aluminum indium phosphide (AlInP2) [No. 115] | WC (remark: doubtful: it includes the strain energy of another functional's geometry) | energy relative to the composition-weighted average of InP and AlP in their F-43m forms: 10.89 meV atom⁻¹